1. Sc₃LuC₃ [R3c]: PBEsol density 6.06 g/cm³
2. NbTi₅Te₈ [Pm]: PBEsol calculated Eg 0.0 eV
3. Cu2MnCl4 [I-42m]: HSE06 calculated Eg 3.1 eV
4. MoK₃N₃ [Cmcm]: SCAN atomic volume 20 Å3/atom